Simulation summary

hafnium zirconium oxide HfZrO4 (Pc), fluorine–tungsten complex (F_O–W_Hf), polar orthorhombic phase, Hf and Zr in alternate (001) planes, charge 0, spin 3/2, on the O site with 2 Hf and 1 Zr at a mean 2.11 Å, about C1 symmetry, nucleus: Hf with 7 O at 2.04 to 2.23 Å, 3.33 Å from the atom with the most spin by HSE06 (remark: hardly checked against measurements for such a metal; the isotropic part lacks core polarization) -> A_iso(¹⁷⁷Hf) 5.29 MHz, ¹⁷⁷Hf anisotropic hyperfine parameter b (A∥ = a + 2b) 0.23 MHz
baddeleyite-type HfO2, tin–tungsten complex (Sn_Hf–W_Hf), charge +1, spin 1/2, about C1 symmetry, nucleus: Hf with 7 O at 2.03 to 2.24 Å, 3.29 Å from the atom with the most spin by DD-PBE0 on HSE06 geometries (remark: hardly checked against measurements for such a metal; the isotropic part lacks core polarization) -> A_iso(¹⁷⁷Hf) 6.51 MHz, ¹⁷⁷Hf anisotropic hyperfine parameter b (A∥ = a + 2b) 0.38 MHz